| Formula | Symmetry | Case | Functional | Remark | Result |
|---|---|---|---|---|---|
| Sn₃O₄ | P2₁/c | - | mBJ | - | hole eff. mass (directional harmonic avg.) 2.117 m_e |
| LiAg₂VS₃Se | Cm | - | r²SCAN | - | atomic volume 26.7 Å³/atom |
| WIr | P4/mmm | (110) face, 9.7 Å slab | GAM | - | DOS near EF (about ±0.2 eV) 0.847 states/eV per atom |
| La6In2Au10Ag3Ga9 | C2 | close pair | HSE03 | - | DOS near EF (about ±0.4 eV) 0.441 states/eV per atom |
| RbAgGaF₆ | C2 | (100) face, 11.5 Å slab | r²SCAN | doubtful: it includes the strain energy of another functional's geometry | surface energy per unit area 0.31 J/m2 |
| CsYIn2Cl6 | R3 | neutral In vacancy (site 1 of 2), 30-atom cell | r²SCAN | - | average outward relaxation of the first-neighbor shell around the defect 0.175 angstrom; max. displacement of host atoms 3.623 angstrom |
| Rb₂HfClBr₅ | I4mm | substitutional S on the Br site (5-fold site), 1 out of 20 | GGA-PBEsol | doubtful | calculated widest gap in the density of states around EF 1.845 eV |
| TaNbVGe₂ | Pmc2₁ | - | GGA-PBEsol | - | atomic volume 15.5 Å³/atom |
| SnSTe | I4₁md | neutral Te-on-Sn antisite, 24 atoms/cell | GGA-PBEsol | doubtful: this method may have relaxed the cell to another structure than the given one | DOS near EF (about ±0.4 eV) 0.358 states/eV per atom |
| MgPtPdAl | F4̄3m | (110) face, 17.4 Å slab | HSE06 | doubtful: it includes the strain energy of another functional's geometry | surface energy per unit area 1.20 J/m2 |
| Y₃Pd₈Cu | Cm | neutral Pd vacancy (site 2 of 4), 36 atoms/cell | HSE06 | - | DOS near EF (about ±0.4 eV) 0.326 states/eV per atom |
| Sr₂AlNbO₆ | Fm3̄m | substitutional Lu on the Sr site, 1 out of 8 | HSE06 | doubtful | net magnetic moment of the simulation cell (spin only) 1 μB |
| K₂HfTaO₆ | Fm3̄m | substitutional Y on the K site, 1 out of 8 | HSE06 | - | energy of substitution -9.28 eV |
| orthorhombic perovskite SrNbO₃ | - | - | GGA-PBEsol | - | DOS near EF (about ±0.4 eV) 0.270 states/eV per atom |
| ordered Mg₂Si₀.₂₅Ge₀.₇₅ | Pm3̄m | neutral Ge vacancy, 24-atom host supercell, chemical potentials taken from the elemental phases | HSE06 | doubtful: it includes the strain energy of another functional's geometry | E_form 2.65 eV |
| CaNi₄Sb₂ | P4₂/mnm | - | BLYP | - | DOS near EF (about ±0.4 eV) 0.895 states/eV per atom |